Relaxed structures from a DFT study of Be on In's site at the In core of the perfect 60° dislocation in InP (F-43m)

They can include metastable forms and reference structures, such as a clean host or a free molecule. Learned potentials proposed many of the starting structures, and made any amorphous part.

The defect in the dipole's cell (BeIn287P288, charge -1), relaxed in r2SCAN:
576
Lattice="19.6787 -20.5315 -0.9592 23.5939 20.5315 0.4259 0 0 16.707" pbc="T T T"
P 23.911 -3.904 -0.061
In 19.066 -3.001 -0.069
In 26.316 -3.028 -0.055
P 16.717 -3.89 0.04
P 21.72 -7.557 0.131
P 29.083 -7.195 0.138
In 24.033 -6.491 0.093
P 31.57 -3.572 0.094
P 21.514 -17.526 0.211
In 23.968 -16.632 0.203
P 24.126 -14.073 0.223
In 26.569 -13.249 0.229
P 26.62 -10.667 0.192
Be 21.775 -9.822 0.2
In 29.05 -9.811 0.217
In 16.927 -6.432 0.209
In 31.505 -6.232 0.193
P 11.42 -0.632 0.24
In 16.83 -16.644 0.271
P 17.001 -14.089 0.338
In 19.394 -13.129 0.262
P 19.664 -10.585 0.255
In 14.653 -9.852 0.399
P 14.561 -7.321 0.41
In 34.196 -2.891 0.41
P 12.265 -10.709 0.536
In 12.065 -3.085 0.454
In 9.832 -6.615 0.642
P 42.136 -0.462 0.585
In 37.476 0.45 0.618
P 35.002 -0.413 0.696
P 7.413 -7.328 0.767
P 9.803 -4.127 0.801
P 38.021 2.97 0.771
In 5.355 -2.925 0.932
In 33.454 4.069 0.943
In 35.87 7.308 0.891
P 33.45 6.575 1.003
P 6.034 -0.439 1.141
In 1.316 0.478 1.106
P 31.094 3.187 1.072
In 31.024 10.687 1.108
In 8.569 0.388 1.164
P 9.209 2.901 1.194
In 28.662 7.353 1.176
P 28.624 9.878 1.208
In 11.792 3.604 1.277
P 11.768 6.252 1.255
P 26.313 6.42 1.304
In 14.182 7.204 1.319
P 14.2 9.822 1.257
P 21.484 9.81 1.342
In 16.636 10.669 1.325
In 23.883 10.692 1.308
P 23.95 13.249 1.346
P 16.721 13.254 1.328
In 26.344 14.155 1.298
P 16.857 2.944 1.441
In 26.445 3.873 1.357
P 19.113 6.384 1.381
In 21.517 7.247 1.369
In 19.168 14.093 1.368
P 19.398 16.656 1.436
P 26.542 16.704 1.395
In 21.857 17.551 1.439
P 14.923 -0.563 1.466
P 24.106 2.95 1.467
In 19.261 3.816 1.471
In 17.268 0.389 1.628
P 22.158 -0.48 1.72
P 29.32 -0.422 1.714
In 24.519 0.413 1.709
P 20.293 -3.911 2.024
In 22.657 -3.014 1.994
In 31.421 0.858 2.019
P 22.847 -10.567 2.052
In 20.536 -6.487 2.133
P 27.672 -3.814 2.068
In 15.508 -3.014 2.108
In 30.108 -2.903 2.117
In 25.299 -9.835 2.234
P 25.361 -7.254 2.184
In 27.775 -6.396 2.206
P 17.94 -17.561 2.349
In 20.358 -16.633 2.299
P 20.529 -14.083 2.336
In 22.918 -13.122 2.273
P 30.264 -10.727 2.316
In 18.286 -9.839 2.277
P 18.128 -7.288 2.291
P 32.724 -7.166 2.305
In 15.827 -13.223 2.427
P 15.873 -10.688 2.456
In 13.373 -6.483 2.509
In 35.194 -6.391 2.453
P 13.225 -3.962 2.52
P 35.386 -3.811 2.505
In 11.066 -9.908 2.64
In 37.904 -2.989 2.568
P 11.021 -7.4 2.712
P 38.562 -0.483 2.698
In 41.015 0.444 2.677
In 34.047 0.685 2.825
In 6.287 -6.437 2.874
In 8.775 -3.173 2.919
In 36.959 3.928 2.87
P 6.371 -3.902 3.002
P 34.564 3.166 3.008
P 37.03 6.453 2.962
In 32.266 7.379 3.108
P 2.442 -0.422 3.191
In 4.912 0.477 3.225
P 5.471 3.006 3.248
In 29.918 4.051 3.173
P 32.23 9.891 3.18
P 9.524 -0.731 3.285
In 7.983 3.803 3.277
P 8.096 6.385 3.281
P 29.873 6.56 3.252
In 10.558 7.184 3.33
In 12.989 10.739 3.331
In 27.448 10.728 3.31
In 13.559 0.252 3.429
P 13.136 2.836 3.388
P 15.449 6.363 3.424
In 25.113 7.279 3.396
P 17.857 9.807 3.419
P 25.069 9.83 3.389
In 20.278 10.664 3.432
P 27.482 13.266 3.374
In 22.778 14.115 3.443
P 27.648 3.011 3.452
In 15.553 3.774 3.498
In 22.893 3.833 3.543
P 22.735 6.391 3.46
In 17.87 7.229 3.46
P 20.36 13.231 3.453
P 23.006 16.672 3.52
In 25.429 17.596 3.495
P 20.515 2.957 3.578
P 18.547 -0.484 3.755
P 25.76 -0.475 3.833
In 20.914 0.41 3.773
In 28.075 0.497 3.764
P 23.932 -3.854 4.114
In 19.068 -3.013 4.089
In 26.338 -2.997 4.12
P 16.717 -3.893 4.213
P 26.593 -10.661 4.333
In 21.801 -9.832 4.274
P 21.712 -7.266 4.291
P 29.079 -7.194 4.311
In 24.112 -6.42 4.26
P 31.569 -3.573 4.268
P 21.512 -17.521 4.382
In 16.813 -16.672 4.446
In 23.962 -16.615 4.365
P 24.11 -14.045 4.364
In 19.355 -13.229 4.43
In 26.563 -13.244 4.398
P 19.391 -10.679 4.425
In 29.036 -9.81 4.379
In 16.927 -6.434 4.372
In 31.504 -6.233 4.368
P 11.42 -0.632 4.417
P 16.957 -14.122 4.512
In 14.666 -9.851 4.553
P 14.565 -7.322 4.582
In 12.066 -3.086 4.631
In 34.195 -2.893 4.586
P 12.275 -10.708 4.705
In 9.832 -6.615 4.819
P 42.135 -0.461 4.759
In 37.469 0.441 4.794
P 7.414 -7.327 4.945
P 34.996 -0.416 4.872
P 38.005 2.959 4.947
P 9.804 -4.127 4.979
In 5.355 -2.925 5.11
In 33.456 4.07 5.118
In 35.873 7.308 5.064
P 31.096 3.189 5.248
P 33.452 6.576 5.179
P 6.034 -0.438 5.319
In 8.57 0.388 5.342
In 1.315 0.48 5.28
In 31.025 10.689 5.285
P 9.208 2.901 5.371
P 11.767 6.252 5.432
In 28.663 7.356 5.353
P 14.2 9.821 5.434
P 28.625 9.88 5.386
In 11.791 3.604 5.454
In 26.448 3.878 5.534
P 26.314 6.424 5.481
In 14.182 7.203 5.496
In 21.517 7.247 5.546
P 21.484 9.811 5.519
In 16.636 10.668 5.502
In 23.883 10.692 5.485
P 23.95 13.25 5.523
P 16.721 13.254 5.504
In 19.167 14.093 5.544
In 26.345 14.155 5.476
P 14.924 -0.564 5.642
P 16.858 2.943 5.617
P 24.108 2.957 5.645
In 19.262 3.816 5.647
P 19.113 6.384 5.558
P 19.397 16.656 5.612
P 26.542 16.704 5.572
In 21.857 17.552 5.615
In 17.269 0.387 5.801
P 22.162 -0.469 5.898
P 29.322 -0.419 5.891
In 24.524 0.422 5.886
P 20.286 -3.861 6.216
P 27.677 -3.806 6.246
In 22.665 -2.998 6.176
In 31.421 0.862 6.201
In 15.511 -3.015 6.284
In 30.115 -2.898 6.295
P 22.973 -10.652 6.43
In 25.398 -9.825 6.44
P 25.37 -7.247 6.367
In 20.5 -6.416 6.373
In 27.788 -6.387 6.385
P 17.936 -17.567 6.527
In 20.357 -16.649 6.48
P 20.524 -14.095 6.519
In 22.94 -13.214 6.479
P 30.253 -10.724 6.485
In 18.21 -9.826 6.518
P 18.117 -7.279 6.472
P 32.722 -7.166 6.481
In 15.816 -13.232 6.611
P 15.823 -10.695 6.648
In 35.193 -6.392 6.63
In 13.375 -6.485 6.684
P 13.228 -3.964 6.696
P 35.386 -3.812 6.682
In 37.904 -2.992 6.745
In 11.071 -9.909 6.81
P 11.024 -7.402 6.887
P 38.561 -0.486 6.875
In 41.015 0.438 6.855
In 34.047 0.683 7.003
In 36.955 3.924 7.049
In 6.288 -6.435 7.052
In 8.777 -3.173 7.096
P 37.02 6.45 7.14
P 6.372 -3.899 7.18
P 34.561 3.164 7.186
In 29.919 4.053 7.349
In 32.268 7.379 7.283
P 2.44 -0.42 7.366
In 4.909 0.486 7.396
P 5.463 3.019 7.415
P 29.874 6.561 7.428
P 32.234 9.891 7.354
P 9.524 -0.73 7.463
In 7.979 3.806 7.451
P 8.09 6.39 7.452
In 10.555 7.187 7.505
In 12.983 10.738 7.503
In 27.45 10.73 7.488
In 13.56 0.251 7.606
P 13.135 2.836 7.565
P 27.649 3.013 7.628
P 15.448 6.363 7.601
P 22.736 6.394 7.637
In 17.869 7.229 7.638
In 25.115 7.281 7.574
P 17.855 9.807 7.596
P 25.071 9.832 7.567
In 20.277 10.664 7.609
P 20.36 13.231 7.63
P 27.483 13.268 7.552
In 22.777 14.115 7.62
In 15.553 3.772 7.675
In 22.895 3.837 7.721
P 23.005 16.672 7.696
In 25.428 17.598 7.671
P 20.516 2.962 7.755
P 18.545 -0.466 7.939
In 28.076 0.499 7.941
P 25.761 -0.473 8.01
In 20.916 0.417 7.952
P 23.934 -3.851 8.293
In 19.06 -2.986 8.287
In 26.342 -2.994 8.299
In 24.118 -6.415 8.447
P 16.716 -3.886 8.394
P 31.572 -3.571 8.447
P 26.627 -10.667 8.546
P 21.714 -7.258 8.48
P 29.085 -7.192 8.492
In 31.509 -6.231 8.546
P 21.512 -17.527 8.564
In 16.812 -16.676 8.625
In 23.968 -16.64 8.557
P 24.127 -14.074 8.577
In 26.575 -13.252 8.582
In 19.352 -13.237 8.616
P 19.385 -10.683 8.613
In 21.787 -9.82 8.554
In 29.061 -9.808 8.57
In 16.92 -6.425 8.562
P 11.422 -0.634 8.594
P 16.954 -14.124 8.692
In 14.64 -9.849 8.751
P 14.56 -7.32 8.763
In 12.069 -3.088 8.807
In 34.197 -2.894 8.763
P 12.257 -10.71 8.889
P 42.135 -0.464 8.938
In 9.836 -6.617 8.996
P 34.997 -0.416 9.05
In 37.471 0.439 8.971
P 7.417 -7.328 9.121
P 38.004 2.958 9.125
P 9.807 -4.129 9.154
In 35.868 7.306 9.244
In 5.354 -2.918 9.285
In 33.453 4.069 9.296
P 31.094 3.187 9.425
P 33.448 6.574 9.357
P 6.028 -0.428 9.494
In 8.565 0.391 9.517
In 1.315 0.475 9.46
P 9.203 2.905 9.547
In 28.665 7.356 9.531
In 31.031 10.687 9.462
In 11.789 3.606 9.63
P 11.762 6.255 9.608
P 14.191 9.823 9.61
P 28.629 9.88 9.563
In 26.448 3.878 9.712
P 19.114 6.385 9.735
P 26.316 6.424 9.658
In 14.178 7.204 9.672
In 21.517 7.248 9.723
P 21.485 9.811 9.696
In 16.631 10.668 9.678
In 23.883 10.694 9.662
P 16.719 13.254 9.681
P 23.95 13.251 9.7
In 19.166 14.092 9.721
In 26.344 14.158 9.652
P 26.541 16.707 9.748
P 14.924 -0.562 9.821
P 16.857 2.945 9.797
P 24.109 2.958 9.822
In 19.262 3.817 9.826
P 19.396 16.655 9.789
In 21.856 17.55 9.793
In 17.268 0.39 9.988
P 22.163 -0.469 10.076
P 29.321 -0.42 10.068
In 24.524 0.422 10.065
P 20.286 -3.861 10.398
P 27.677 -3.807 10.424
In 22.665 -2.998 10.359
In 31.421 0.861 10.379
P 25.37 -7.247 10.549
In 15.511 -3.012 10.467
In 30.115 -2.899 10.473
In 25.398 -9.825 10.637
In 20.5 -6.415 10.575
In 27.788 -6.388 10.565
P 17.937 -17.567 10.705
In 20.357 -16.649 10.66
P 20.524 -14.095 10.701
In 22.94 -13.214 10.676
P 22.974 -10.652 10.681
P 30.253 -10.724 10.681
In 18.21 -9.825 10.717
P 18.117 -7.278 10.652
P 32.722 -7.167 10.66
In 15.816 -13.231 10.793
P 15.822 -10.695 10.83
In 35.193 -6.392 10.808
In 13.376 -6.484 10.869
P 13.227 -3.963 10.876
P 35.385 -3.812 10.86
In 37.904 -2.992 10.923
In 11.073 -9.909 11.002
In 41.015 0.437 11.034
P 11.024 -7.401 11.068
P 38.561 -0.486 11.053
In 6.288 -6.435 11.226
In 34.047 0.683 11.18
In 36.955 3.924 11.227
In 8.777 -3.172 11.27
P 37.02 6.45 11.318
P 6.372 -3.899 11.352
P 34.56 3.164 11.363
P 2.441 -0.42 11.547
In 29.919 4.051 11.527
In 32.268 7.379 11.463
P 32.235 9.891 11.536
P 9.524 -0.73 11.635
In 4.909 0.485 11.583
P 5.463 3.018 11.614
In 7.979 3.805 11.633
P 8.09 6.39 11.641
P 29.874 6.56 11.606
P 13.134 2.837 11.74
In 10.555 7.186 11.686
P 25.071 9.831 11.743
In 12.984 10.738 11.687
In 27.45 10.729 11.663
P 27.483 13.267 11.727
In 13.559 0.253 11.784
P 27.648 3.011 11.806
P 15.447 6.365 11.777
P 22.736 6.392 11.814
In 17.869 7.23 11.814
In 25.114 7.28 11.751
P 17.855 9.808 11.771
In 20.276 10.664 11.785
P 20.36 13.231 11.807
In 22.777 14.115 11.797
In 25.428 17.598 11.849
P 20.515 2.958 11.932
In 15.551 3.775 11.852
In 22.894 3.834 11.899
P 23.005 16.672 11.874
P 18.547 -0.482 12.12
In 20.913 0.412 12.13
In 28.075 0.497 12.119
P 25.76 -0.475 12.188
P 23.932 -3.856 12.472
In 19.068 -3.008 12.483
In 26.338 -2.998 12.477
In 24.112 -6.422 12.633
P 16.717 -3.89 12.574
P 31.569 -3.574 12.625
P 21.512 -17.522 12.746
In 23.962 -16.616 12.749
P 21.713 -7.269 12.669
P 29.08 -7.195 12.672
In 31.505 -6.234 12.725
In 16.813 -16.672 12.803
P 24.111 -14.046 12.789
In 19.355 -13.23 12.802
In 26.563 -13.245 12.766
P 19.389 -10.68 12.8
P 26.594 -10.661 12.758
In 21.802 -9.832 12.835
In 29.037 -9.811 12.761
In 16.929 -6.43 12.751
P 11.42 -0.632 12.771
P 16.957 -14.122 12.871
In 14.669 -9.849 12.95
P 14.565 -7.32 12.944
In 34.195 -2.894 12.941
In 12.066 -3.085 12.985
P 12.276 -10.707 13.074
P 42.135 -0.461 13.118
In 37.47 0.44 13.148
In 9.832 -6.615 13.173
P 34.996 -0.416 13.227
P 7.413 -7.328 13.297
P 9.803 -4.127 13.331
P 38.005 2.958 13.302
In 35.872 7.309 13.425
In 5.355 -2.925 13.461
In 33.454 4.069 13.475
P 33.451 6.575 13.535
In 1.315 0.479 13.639
P 31.095 3.184 13.602
In 31.025 10.688 13.638
P 6.034 -0.439 13.671
In 8.57 0.388 13.693
P 9.207 2.902 13.723
In 28.662 7.353 13.708
P 28.625 9.878 13.739
In 11.791 3.605 13.807
P 11.767 6.253 13.785
P 26.313 6.42 13.835
In 14.181 7.204 13.85
P 14.199 9.822 13.787
In 23.883 10.692 13.838
In 26.345 14.155 13.828
In 26.445 3.873 13.889
P 19.113 6.385 13.911
In 21.517 7.247 13.9
P 21.484 9.81 13.872
In 16.636 10.669 13.855
P 23.95 13.25 13.877
P 16.721 13.254 13.858
In 19.167 14.093 13.899
P 26.542 16.704 13.925
P 14.923 -0.563 13.997
P 16.856 2.946 13.972
P 24.106 2.95 13.999
In 19.261 3.816 14.001
P 19.397 16.656 13.967
In 21.857 17.552 13.971
P 29.32 -0.422 14.245
In 17.267 0.391 14.16
In 24.518 0.412 14.242
P 22.157 -0.482 14.252
In 22.655 -3.015 14.54
P 20.293 -3.914 14.588
P 27.672 -3.814 14.601
In 15.508 -3.013 14.643
In 31.419 0.859 14.563
P 25.361 -7.255 14.731
In 27.775 -6.396 14.743
In 30.109 -2.903 14.651
In 20.358 -16.633 14.84
In 25.3 -9.835 14.841
P 18.126 -7.288 14.832
P 32.724 -7.166 14.836
In 20.538 -6.487 14.816
P 17.94 -17.561 14.882
P 20.529 -14.084 14.885
In 22.92 -13.121 14.88
P 30.264 -10.727 14.851
In 15.827 -13.223 14.977
P 15.872 -10.688 15.023
In 18.286 -9.836 14.954
In 13.373 -6.483 15.044
In 35.194 -6.391 14.984
P 35.386 -3.811 15.036
P 22.849 -10.565 15.059
P 13.224 -3.962 15.051
In 37.905 -2.989 15.1
In 11.066 -9.909 15.173
P 11.021 -7.401 15.243
P 38.562 -0.483 15.23
In 41.016 0.444 15.212
In 6.287 -6.437 15.404
In 8.775 -3.173 15.448
In 34.049 0.685 15.358
In 36.959 3.928 15.405
P 6.371 -3.902 15.53
P 34.564 3.166 15.54
P 37.03 6.453 15.497
In 32.264 7.376 15.639
P 2.442 -0.422 15.722
In 29.914 4.044 15.703
P 32.229 9.889 15.71
P 9.523 -0.731 15.814
In 4.912 0.477 15.755
P 5.471 3.006 15.782
In 7.983 3.803 15.808
P 8.096 6.386 15.813
P 29.871 6.554 15.782
In 27.448 10.728 15.84
P 13.135 2.837 15.918
In 10.558 7.184 15.861
In 25.113 7.279 15.927
P 17.857 9.807 15.949
P 25.069 9.83 15.92
In 12.99 10.739 15.861
P 27.481 13.266 15.904
In 13.559 0.252 15.96
P 27.644 3 15.982
In 15.552 3.774 16.029
P 15.448 6.364 15.954
P 22.735 6.391 15.99
In 17.87 7.229 15.99
In 20.278 10.664 15.962
P 20.36 13.231 15.983
In 22.778 14.115 15.973
In 25.429 17.596 16.025
P 20.515 2.958 16.108
In 22.893 3.833 16.074
P 23.006 16.672 16.05
P 18.544 -0.477 16.29
In 20.913 0.41 16.305
In 28.063 0.482 16.295
P 25.749 -0.497 16.364
